We ran HSE06 ΔSCF on r²SCAN geometries on an In atom (with a share of the trapped electrons; neighbours O at 2.12, 2.29 and 2.41 Å; nearest metal Ga at 3.07 Å; 4.04 Å from the defect) at interstitial H (charge -1; as a hydroxyl; nearest metals Ga at 2.4 Å, Zn at 2.5 Å, Ga at 3.1 Å, Ga at 3.6 Å and Zn at 3.6 Å) in amorphous InGaZnO4 with a low mass density of 5.24 g cm⁻³ (remark: not checked against measurements; a learned potential made the glass; it may ionize in a larger cell; metals trap two of the electrons, and in HSE06 such forms are almost never as stable as charge +1; includes a lasting rearrangement of the glass; without the cell's charged background, about 0.2 eV higher per unit of positive charge) and found that its In 3d BE shift vs. mean In BE of the defect-free film is -0.71 eV.

We ran r²SCAN+rVV10 on the band of the bend of SiH bonded to two Ge (mixed with the bend of H bonded to two Si; the lower in wavenumber of 2 such; one mode per cell) at the reacting site after the step H* + H* → H2(g) (with both atoms from the first of two neighbouring top atoms that aren't dimerised (SiH-H and SiH-H); each site atom also has an outer H) on H-covered Ge(001)-2×1, with its top layer of Si (simulation cell of 2.6 nm²) (remark: the product may have lower forms) and found that its harmonic wavenumber is 397 cm-1 and its harmonic frequency with H replaced by D is 285 cm-1.

When the TS for inward diffusion of H at Nb(110) (θ_H = 1.6 atoms/nm², between the lowest energy minima in the depth ranges 0–2.15 Å and 2.15–4.3 Å) is calculated with rev-vdW-DF2, the H vibrational frequency (lower of two transverse modes, frozen lattice) is 1241 cm-1 and the higher frequency of the two H modes orthogonal to the reaction coordinate in a rigid host is 1941 cm-1.

When the Mg–vacancy complex (Mg(Si)–Vac(N)) in beta-silicon nitride (charge-state-specific ground-state geometry) is calculated with r²SCAN (remark: not checked against measurements), the minimum principal component of the elastic dipole tensor, charge state -1, Fermi level at the valence band maximum (positive for expansion) is -1.3 eV, the intermediate principal component of the defect elastic dipole in charge state -1, Fermi energy at the valence-band maximum, positive for a defect that expands the host is 6.9 eV and the P_max(q = -1, EF = E_VBM), largest eigenvalue of the elastic dipole tensor (positive = expansion) is 11.5 eV.

When the zirconium–platinum neutral-atom pair in isolation (energies in the center-of-mass system, classical scattering by the repulsive branch of the lowest state identified) is calculated with scalar-relativistic r²SCAN (remark: not checked against measurements), the σm at 100 eV is 4.92 Å², the σm at 300 eV is 3.32 Å², the σm at 1000 eV is 1.97 Å² and the σm at 3000 eV is 1.09 Å².

When the reaction Ni(iPr-dad)2* → Ni(CH3CH(CH3)NCHCHNC(CH3)CH3)(iPr-dad)* + H* on Al/Ni-terminated NiAl(110) (iPr-dad: 1,4-diisopropyl-1,4-diazabutadiene) is calculated with harmonic transition-state theory on r²SCAN+rVV10//rev-vdW-DF2 (remark: the same calculation in rev-vdW-DF2 missed its lab check on barriers), the log10 of the forward rate constant in s⁻¹ at 200 °C is 10.9, the log10 of the forward rate constant in s⁻¹ at 300 °C is 11.2, the log10 of the forward rate constant in s⁻¹ at 400 °C is 11.3, the lg(k_rev/s⁻¹) at 300 °C, site-normalised, unit coverages is -2.2 and the reactive sticking coefficient at 300 °C (log10) is 0.0.

We ran transition-state theory on optB88-vdW//r²SCAN+rVV10 on the reaction O-H* + MoCl5 → O-MoCl4* + HCl on amorphous HfO2 with 6.7 OH per 100 Å² of surface (1.19 nm² supercell, gas pressure 10 Pa) (remark: r2SCAN+rVV10 missed its lab check on sticking probabilities; one patch of a glass that a learned potential made; the saddle may be that of another motion; with estimated vibrations) and found that its log10 of the reactive sticking probability at 250 °C is 0.0.

We ran CCSD(T)//ωB97X-D3(BJ) on the gas-phase dissociation LaEtCl2 → LaCl2 + C2H5 (remark: not checked against measurements) and found that its bond dissociation energy at 0 K is 2.74 eV.